First-principles data

We ran r2SCAN+rVV10 on In/P co-substituted rutile TiO<sub>2</sub> (1 In and 1 P per 16 f.u., each replacing one Ti) (most stable of the configurations tested, unstressed, monoclinic Cm) (remark: not checked against measurements) and found that its largest O displacement magnitude u<sub>max</sub> from ideal positions is 0.38 Å.
We ran r2SCAN+rVV10 on C-alloyed SrZrO<sub>3</sub> perovskite with 1 C on the Zr sublattice per 8 formula units (cell and ions fully relaxed at 0 GPa, P1) (remark: not checked against measurements) and found that its largest O displacement magnitude u<sub>max</sub> from ideal positions is 0.77 Å.
We ran r2SCAN+rVV10 on Pb-alloyed SrTiO<sub>3</sub> perovskite with 1 Pb on the Sr sublattice per 8 formula units (stress-free, space group R3) (remark: not checked against measurements) and found that its largest O displacement magnitude u<sub>max</sub> from ideal positions is 0.13 Å.
When anatase TiO2 with 1 In for Ti and 1 Sb for Ti in 16 formula units (lowest arrangement found, stress-free, space group P1) is calculated with r2SCAN+rVV10 (remark: not checked against measurements), the largest O displacement magnitude u<sub>max</sub> from ideal positions is 0.18 Å.
We ran r2SCAN+rVV10 on zinc- and tungsten-doped TiO<sub>2</sub> anatase (1 Zn and 1 W in place of titanium in 16 formula units) (lowest-energy atomic arrangement found, Pmm2 after optimization at zero stress) (remark: not checked against measurements) and found that its largest O displacement magnitude u<sub>max</sub> from ideal positions is 0.19 Å.